* PbHfSrBaO₆ [Pmmm, no. 47]: MACE-MPA-0 (machine-learned potential) (remark: doubtful: the cell and its end members may not have kept one structure) Ba₂HfPbO₆–Sr₂HfPbO₆ mixing energy (P4/mmm endmembers as reference) 0.463 meV/atom